DFT results

Cs2KRuO4 (I-4) by r2SCAN meta-GGA → VB1–VB2 splitting in the spin channel of the VBM 0.08 eV
Sn6Rh7Zr4 (Im-3m) by r2SCAN meta-GGA (remark: metallic, and in good metals electrons carry most of the heat) → ratio of bulk to shear moduli (K/G) 2.03, longitudinal acoustic velocity 5.30 km s⁻¹, transverse acoustic velocity 2.89 km s⁻¹, mean sound speed 3.22 km s⁻¹, Debye temp. 364 K, amorphous limit of the lattice thermal conductivity 0.89 W m⁻¹ K⁻¹
Cu2H3F6 (C2/c) by r²SCAN+U → saturation magnetic polarisation Js 0.092 T
RhNi2Ag2O6 (C2/m) by r²SCAN+U → saturation magnetic polarisation Js 0.084 T, spin polarisation at the Fermi level 100 %
SrSnTa2O7 (I-4m2) by r²SCAN + spin-orbit coupling → valence-band spin splitting 1 meV, spin-splitting energy ΔE (CB) 0.00 meV
LaSr2KSe4 (P2/m) by r²SCAN+rVV10 → electron effective mass along [101] 0.36 m_0, electron effective mass along [010] 0.37 m_0, electron effective mass along [10−1] 3.5 m_0
C16H20CoN14S2 (P-1) by HSE06 hybrid DFT → calculated minimum direct energy gap 3.87 eV
RuCa2P4 (P21/c) by r2SCAN meta-GGA → m*_DOS (electrons) 0.74 m_0, effective DOS Nc (T = 300 K) 1.6e+19 cm^-3, energy separation to the next conduction band 0.87 eV, hole effective mass 0.73 m_0, density-of-states mass md* for holes 0.99 m_0, effective DOS Nv (T = 300 K) 2.5e+19 cm^-3
PtPd3LaB (P6/mmm) by r2SCAN meta-GGA → DOS at EF 0.28 per eV per atom
Cr3MnCu2O8 (R-3m) by r²SCAN+U → mean Bader charge on copper atoms 0.98 e, mean Bader charge on manganese atoms 1.96 e, mean Bader charge on chromium atoms 1.86 e, mean Bader charge on oxygen atoms -1.19 e
CsRb2Au3Sb2 (R-3m) by r²SCAN+rVV10 shifted to the HSE06 gap → no(589 nm) 3.92, refractive index for 589 nm light polarised parallel to the c-axis 3.93
PtPdCuSe4 (Imma) by r2SCAN meta-GGA → ρλ figure of merit along the worst transport axis 25.8 ×10⁻¹⁶ Ω m²
CoGeOS (P21/m) by HSE06 hybrid DFT → calculated minimum direct energy gap 1.22 eV
C8H14Cu2N6O5 (C2/c) by r²SCAN+rVV10 → net magnetization 0.00 μB/atom
YLa2Na3S6 (C2/m) by r²SCAN + spin-orbit coupling → valence-band spin splitting 0.00 meV, valence-band linear Rashba/Dresselhaus spin-splitting coefficient 0.00 eV Å, spin-splitting energy ΔE (CB) 0.00 meV, conduction band spin splitting parameter αc 0.00 eV Å
TaAgO2F2 (P21/m) by r2SCAN meta-GGA → C46 -2.9 GPa
Al3CuSc2YGe2 (Amm2) by r2SCAN meta-GGA → absolute value of eQV_zz/h at the germanium nucleus 37.5 MHz, highest nuclear quadrupole resonance frequency of germanium 6.20 MHz
InYbCaSe4 (Pnma) by r²SCAN+rVV10 → main component Vzz of the EFG tensor at Ca 0.22 ×10²¹ V/m², EFG asymmetry parameter η at the Ca site 0.75, absolute value of eQV_zz/h at the calcium nucleus 0.213 MHz, highest nuclear quadrupole resonance frequency of calcium 0.043 MHz, main component Vzz of the EFG tensor at In 4.24 ×10²¹ V/m², EFG asymmetry parameter η at the In site 0.69
Pt3IrO8 (P63mc) by r2SCAN meta-GGA → calculated bandgap 0.39 eV
TiSc3O6 (P-1) by r²SCAN+U → bandgap pressure coefficient αP -13.7 meV/GPa, calculated change in band gap per unit volumetric strain 2.53 eV, calculated derivative of the smallest direct gap with respect to ln V 2.98 eV, volume dependence of the magnetic moment, ∂ln m/∂ln V 0.18, inverse volume compressibility 185 GPa
Ga2CoFe5 (Pbam) by r2SCAN meta-GGA → atomic volume 12.1 Å³ per atom
PtRhLa4Br2 (P2/m) by r²SCAN+rVV10 → L* value 61, CIELAB a* (+ red, − green) 2, b* -3, CIELAB chroma 3
Cr2B (C2/m) by r2SCAN meta-GGA → ρλ figure of merit along the worst transport axis 14.3 ×10⁻¹⁶ Ω m²
RbCaNbS4 (P21/m) by r²SCAN+rVV10 → E(VB) − E(VB−1) 0.07 eV
GaAlS3 (Cc) by r2SCAN meta-GGA → bandgap pressure coefficient αP 69.6 meV/GPa, calculated change in band gap per unit volumetric strain -2.46 eV, calculated derivative of the smallest direct gap with respect to ln V -2.33 eV, inverse volume compressibility 35.3 GPa
AuSr2 (Cmc21) by r2SCAN meta-GGA → ε2^inter(3 eV) 2.5, ε2^inter(5 eV) 3.9
Ba8Sb4H2O (I4/mmm) by r²SCAN+rVV10 → CBM effective mass 0.28 m_0
Zn3Mg6Sr (P21/m) by r2SCAN meta-GGA → mean Bader charge on strontium atoms 1.31 e, mean Bader charge on magnesium atoms 1.14 e, mean Bader charge on zinc atoms -2.72 e
Co6Ge2B (Amm2) by r2SCAN meta-GGA → main component Vzz of the EFG tensor at Ge 8.38 ×10²¹ V/m², EFG asymmetry parameter η at the Ge site 0.43, absolute value of eQV_zz/h at the germanium nucleus 39.7 MHz, highest nuclear quadrupole resonance frequency of germanium 6.52 MHz, main component Vzz of the EFG tensor at B -0.24 ×10²¹ V/m², EFG asymmetry parameter η at the B site 0.68
K2SbB3O8 (P21/c) by r2SCAN meta-GGA → ratio of bulk to shear moduli (K/G) 1.52, longitudinal acoustic velocity 5.62 km s⁻¹, transverse acoustic velocity 3.33 km s⁻¹, mean sound speed 3.68 km s⁻¹, Debye temp. 473 K, amorphous limit of the lattice thermal conductivity 1.3 W m⁻¹ K⁻¹
Ga3IrBa (Imma) by r2SCAN meta-GGA → main component Vzz of the EFG tensor at Ba 5.02 ×10²¹ V/m², EFG asymmetry parameter η at the Ba site 0.58, absolute value of eQV_zz/h at the barium nucleus 28.6 MHz, highest nuclear quadrupole resonance frequency of barium 15.1 MHz
Rb3TaTe2S2 (Fmm2) by r²SCAN+rVV10 → distance between the nearest tantalum and sulfur atoms 2.25 Å, distance between the nearest tantalum and tellurium atoms 2.66 Å, distance between the nearest rubidium and sulfur atoms 3.30 Å